r2SCAN+rVV10 run on Na3Ac2USe6 (C2/m) finished: m(U) = 2.68 Bohr magnetons
r2SCAN+U+rVV10 run on K₃CaCr₂Cl₉ (P3̄m1, no. 164) finished: m(Cr) = 3.53 Bohr magnetons